Calculated properties

According to r²SCAN ΔSCF on HSE06 geometries, an O atom (bonded to 4 In at 2.13 to 2.23 Å; 7.5 Å into the bixbyite In2O3 from the interface) in a stack of In2O3(001) (bixbyite, Ia-3) with an amorphous Al2O3 overlayer (remark: atoms' shifts narrowly missed their lab check; one small model of the interface) has a core-level O 1s binding-energy shift (relative to the mean line inside the bixbyite In2O3) of 0.00 eV.

At the GGA-PBEsol level, titanium- and carbon-doped cubic rocksalt Al0.67Sc0.33N (2.08% of cation sites and 2.08% of anion sites, respectively) (fully relaxed Al31Sc16TiCN47 supercell, one special quasi-random structure) (remark: the same calculation in r2SCAN+rVV10 missed its lab check) shows an energy difference from the wurtzite phase, E − E_wurtzite of 18.3 meV per formula unit.

At the rev-vdW-DF2 level, the band of the bend of SiH bonded to Ge and two Si (2 modes per cell) at the reacting site before the step Cl* + H* → HCl(g) (at two bonded surface atoms (Ge-Cl and Ge-H)) on Si(110) surface with all other sites capped by H (1.3 nm² supercell) (remark: not checked against measurements) shows an IIR per cell (E ⊥ surface) of 1.8 km/mol.

According to PBEsol on HSE06 geometries, Ga on Si's site next to P on Si's site in α-quartz SiO2 [P3221] (charge -1, spin 1/2, about C1 symmetry, nucleus: O with 2 Si at 1.62 Å, 4.13 Å from the atom with the most spin) (remark: this charge is never the stable one) has an isotropic hyperfine parameter a for ¹⁷O of -7.52 MHz, a uniaxial hyperfine constant b of the oxygen-17 nucleus (A∥ = a + 2b) of -2.00 MHz, an e²qQ/h for ¹⁷O of -4.69 MHz and an integrated spin magnetization in the atom's Voronoi volume of 0.013 electrons.

According to r²SCAN+rVV10, one Au atom on free-standing pristine monolayer 1T-PtSe2 (at the transition state for passing through) has an energy penalty for distorting the sheet of 4.41 eV.

At the ωB97X-D3(BJ) level, gaseous RhCp(SMe2)⁺ (doublet, cation of: (cyclopentadienyl)(dimethyl sulfide)rhodium) shows a shortest central atom–ligand distance d(Rh–C) of 2.132 angstrom, a largest Rh–C separation between centre and ligand of 2.241 angstrom, a Rh–S separation of 2.328 angstrom and an angle between the Rh–Cp centroid vector and the Rh–S bond of 131 deg.

At the ωB97M-V//ωB97X-D3(BJ) level, gaseous TaO(NH2)3 (name: triamidooxotantalum) (remark: not checked against measurements; the ion is at best metastable; a dipole-bound anion wouldn't show in this basis) shows an EA (adiabatic) of -0.32 eV.

At the HSE level, Ge on Mo's site in free-standing monolayer 2H-MoS2 (remark: such values missed their lab check) shows a charge-state transition level (-/2-) referenced to the VBM of 2.04 eV, a charge-state transition level (-/2-) under the CBM of 0.18 eV and an ε(-1/-2) − E_vac of -4.34 eV.

At the r²SCAN+rVV10 level, the etch step *RuF + *F → RuF2(g) (the Ru is an adatom, and takes F from the terrace) on Ru(0001) with 4.0 F per nm² on its terrace (1.01 nm² cell) (remark: not checked against measurements) shows an activation energy Ea of 0.54 eV and a reverse activation barrier relative to the adsorbed products of 0.21 eV.

At the transition-state theory on optB88-vdW//r²SCAN+rVV10 level, the reaction MoCl5 → MoCl3* + Cl* + Cl* (in which further bonds part too) on bare C54-TiSi2(001) (1.57 nm² cell, gas at 10 Pa) (remark: r2SCAN+rVV10 missed its lab check on sticking probabilities; other bonds change too; the slab has a lower form) shows an Arrhenius activation energy of the surface reaction starting from the adsorbed state at 250 °C of 0.20 eV, a log10(k/s⁻¹) from the adsorbed state at 250 °C of 10.7, a log10 of the rate constant of the reverse reaction in s⁻¹ at 250 °C of 5.2 and a base-10 logarithm of the reactive sticking coefficient, 250 °C of 0.0.

At the HSE level, Ca incorporated on the Al sublattice in 2H-aluminium nitride (global-minimum configuration found for each charge state) (remark: not checked against measurements) shows a charge-state transition level (0/-) referenced to the VBM of 1.02 eV, a pressure coefficient of the (0/-1) transition level relative to the valence band maximum of 3 meV/GPa and a pressure coefficient of the energy separation from the (0/-1) level up to the CBM of 41 meV/GPa.

According to ωB97M-V//ωB97X-D3(BJ), gaseous TiI⁺ (cation of: titanium monoiodide) has a spin multiplicity of the ground state of 3.

According to r²SCAN + T-matrix and Boltzmann transport, La incorporated on the Zn sublattice in IGZO [R3m] (ordered approximant, 1e20 defects/cc, each with charge +1, excl. free-carrier scattering, directional avg.) (remark: this method missed its lab check on dopants that give free carriers; the defect's scattering is probably a little low; the real, disordered material conducts heat much less well; probably a little high, from the phonon mesh) has a relative reduction in κph (300 K) of 42 % and an increase in inverse thermal conductivity at 300 K of 30 m K/kW.

At the optB88-vdW//rev-vdW-DF2 level, the reaction NH3* + O* → NH2* + OH* on the Rh(211) surface (remark: the same calculation in rev-vdW-DF2 missed its lab check; a lower minimum lies just before the saddle) shows a barrier height from the separately adsorbed reactants of 0.73 eV.

At the r²SCAN level, B substituting for Si at the coincidence interface of C54 TiSi2(001) with Ti-terminated TiN(111) (substituting for Si 4.1 Å from the interface plane, one solute atom per 1.38 nm², matched at 7:19 surface cells, rotated by 4.2°, TiN strained by -3.1% and -3.6%, with a the shortest axis and c the longest) (remark: not checked against measurements; an idealized interface, with no sites tried inside the TiN; the host has moments that may be an artifact; the interface was relaxed in a higher electronic state; the solute relaxes over 1 Å off that site) shows a segregation energy relative to a substitutional site in bulk TiSi2 (negative = favorable segregation) of -0.82 eV.

At the r²SCAN+rVV10 on r²SCAN geometries level, an Mo atom inserted into amorphous SiBCN containing 8% H (q = +1, mean over supercells) (remark: not checked against measurements; the glass is a bond-switching model; an electronic state is unsure; the guest binds to a flaw of the glass in some cells; may be too low, as a lower state was found; a lower path may be missing) shows a migration barrier over 10 Å from the lowest-energy site of 4.01 eV.

At the LDA on r²SCAN+rVV10 geometries level, a free-standing (01-12) film of 8 cation layers cut from α (corundum, R-3c) Al2O3 (indexed on a 4.8 × 4.8 × 13.0 Å cell, with 1 × (O replaced by NH) on each face per 24 Å² cell) (remark: not checked against measurements; sensitive to the arrangement of H) shows an absolute vacuum-level difference between the two surfaces of 0.00 eV.

According to RPBE//rev-vdW-DF2, atomic N adlayer on Si-terminated tetragonal WSi2(112) (1.24 nm² surface supercell) (remark: not checked against measurements) has an E_f per adsorbate at 0.8 nm⁻² (average, referenced to N2(g)) of -0.54 eV and an E_f per adsorbate at 2.4 nm⁻² (average, referenced to N2(g)) of -0.63 eV.

According to one-shot HSE06 on r²SCAN+rVV10 orbitals and geometries, a free-standing (112) film of 8 cation layers cut from tetragonal (P42/nmc) Hf0.5Zr0.5O2 (indexed on a 3.6 × 3.6 × 5.2 Å cell, Hf and Zr in alternate planes, at +1.5% biaxial strain, bare) (remark: this method missed its lab check; it may have no barrier to the lower form; only metastable; the k-mesh can miss a band edge) has an IP (bulk VBM, average of both sides) of 7.84 eV.

According to GGA-PBEsol, Pca21-phase HfO2 doped with 12.5% Y and 6.25% Ti (cation-site basis) and containing 3.12% compensating O vacancies (O-site basis) (fully relaxed (zero stress), one Hf26Y4Ti2O62 SQS realization, single ferroelectric domain, Voigt axes 1 ∥ long lattice vector and 3 ∥ P counted from fluorite) (remark: not checked against measurements; the polar phase is strongly distorted) has a piezoelectric modulus e33 of -0.60 C m⁻², a piezoelectric modulus e31 of -0.56 C m⁻², a piezoelectric modulus e32 of -0.58 C m⁻², a piezoelectric modulus e15 of 0.03 C m⁻² and a piezoelectric modulus e24 of 0.74 C m⁻².

At the r²SCAN on HSE06 geometries level, a Hf vacancy in hafnium(IV) oxide [Pca2_1] (charge -1, spin 1/2, about C1 symmetry, nucleus: Hf with 7 O at 1.98 to 2.27 Å, 4.59 Å from the atom with the most spin) (remark: the state is in doubt; the electron may be partly the host's own) shows an integrated spin magnetization in the atom's Voronoi volume of 0.000 electrons.

According to B3LYP-D4/C-PCM, SiH(SiH3)2-F + H2O (aqueous Si-F cleavage assisted by HF, cluster model of halogen-etched Si) (reactants plus 3 explicit H2O, etchant conc. 1 M, direct non-adduct route) (remark: this method missed its lab check) has a Gibbs energy change at 25 °C on going from the structure at the foot of the ωB97M-V barrier to the one at its top of 71.7 kJ/mol.

According to r²SCAN, a free-standing 0.43 nm thick (100) film of nickel monoaluminide [Pm-3m] (3-atomic-layer slab, Al termination on both surfaces, 300 K, current ∥ [011]) (remark: not checked against measurements) has a ballistic conductance per unit width G/W of 8.52 G₀/nm, a ballistic Landauer conductance per cross-sectional area G/A of 1.54 ×10¹⁵ S/m², a per-area ballistic conductance ratio (G/A)/(G/A)_bulk of 1.50 and a CRTA conductivity divided by the bulk value at identical τ of 1.54.

According to r²SCAN+rVV10, a 3-atom W cluster on monolayer h-BN (lowest flat-lying form) has a closest W···W contact within the cluster of 2.28 angstrom, a minimum distance to surface N atoms of 2.22 angstrom, a net atomic charge summed over the cluster, Bader method of 0.75 e, a total Hirshfeld spin moment of the cluster of 1.9 Bohr magnetons and a cluster–support adhesion energy, E_adh (gas-phase cluster fixed in the adsorbed geometry as reference, positive for binding) of 1.98 eV.

According to r²SCAN-D4/SMD//B3LYP-D4 with 12 explicit outer waters, the aqueous equilibrium [As(OH)3] + C6H6O2 ⇌ [As(C6H4O2)(OH)] + 2 H2O (ligand, in any protonation state: catecholate) (remark: not checked against measurements, and ωB97M-V/SMD's mean absolute error on binding constants is 1.8 log units; a structure keeps a stray imaginary mode) has a log Keq at 25 °C of -2.5.

According to r²SCAN with HSE06 band edges, interstitial W in InAl7N8 [Cm] (an ordered alloy, with chemical potentials relative to the elements of -1.09 eV for W) (remark: a lower state may be missing; an unsure finite-size correction; not checked against measurements) has an E_f(q = +6, EF = E_VBM) of 1.24 eV, an E_f(q = +5, EF = E_VBM) of 1.32 eV, an E_f(q = +4, EF = E_VBM) of 1.54 eV and an E_f(q = +3, EF = E_VBM) of 2.76 eV.

According to r²SCAN, amorphous In-Ga-O (In:Ga = 1:2) (remark: a learned potential made the glass) has a share of linked metal-oxygen polyhedra that share a corner of 81 %, a share of linked metal-oxygen polyhedra that share an edge of 19 % and a share of linked metal-oxygen polyhedra that share a face of 0 %.

At the r²SCAN level, rutile platinic oxide [P4_2/mnm] (r2SCAN lattice parameters and atomic positions) (remark: it has a gap, or nearly one, in some functional, so may be no metal; the lattice has imaginary phonons at 295 K in one or more functionals) shows a product of bulk resistivity and electron mean free path for current along a, with constant mean free path of 35.6 ×10⁻¹⁶ Ω m², a product of bulk resistivity and electron mean free path for current along c, with constant mean free path of 36.6 ×10⁻¹⁶ Ω m² and a ratio λ/⟨σ⟩ of mean free path to direction-averaged conductivity (constant λ) of 35.9 ×10⁻¹⁶ Ω m².

At the HSE level, interstitial-type O defect near the boundary of non-crystalline HfO2 on non-crystalline SiO2 (1.8 Å into the amorphous HfO2 from interface 2, bonded to 4 Hf at charge +2, bonded to 2 Hf + 1 Si at charge -2) (remark: one site in one model; the defect moves or rebonds away from this site) shows a spin-only total magnetic moment of the supercell, charge state -1 of 1 Bohr magnetons, a closest-neighbor bond length of the O atom, to Hf, charge state -1 of 1.993 angstrom, an intrinsic atomic orbital (IAO) partial charge of O in charge state -1 of -0.76 e and a highest Hirshfeld atomic spin density, on O, q = -1 of 0.49 Bohr magnetons.

According to HSE06 on r²SCAN geometries (VASP), P on Si's site at the single Shockley stacking fault (3,1) on (0001) in carborundum [P6_3mc] (4H, Zhdanov sequence towards the Si face, q = +1) (remark: not checked against measurements; uncertain by about 0.005 eV from the potential step across the fault) has an energy change on moving the guest from a bulk cubic site on its lower-energy side of the polar fault to the site nearest the fault plane (negative if bound) of 0.040 eV and an energy change on moving the guest from a bulk cubic site on its lower-energy side of the polar fault to the lowest-energy site near the fault (negative if bound) of -0.001 eV.

At the transition-state theory on rev-vdW-DF2//r²SCAN+rVV10 level, H2O adsorbed on a full inhibitor layer of butanal (bound by butanal → C4H7O* + ½ H2; 4.0 per nm²) on bare (110) face of tungsten (1.48 nm² surface unit cell) (remark: r2SCAN+rVV10 missed its lab check on layers' densities and losses) shows an Arrhenius activation energy of molecular desorption at 250 °C of 0.54 eV, a log10(k_des/s⁻¹) for molecular desorption at 150 °C of 10.8, a log10(k_des/s⁻¹) for molecular desorption at 250 °C of 12.1 and a log10(k_des/s⁻¹) for molecular desorption at 350 °C of 12.9.

At the rev-vdW-DF2//r²SCAN+rVV10 level, CF3C2H4SH adsorbed on a-Si3N4 with 4.3 NH2/nm² and 4.3 NH/nm² (1.16 nm² surface unit cell) (remark: not checked against measurements; one patch of a glass that a learned potential made; the slab has a lower form) shows an adsorption energy of the intact molecule, negative when bound of -0.72 eV.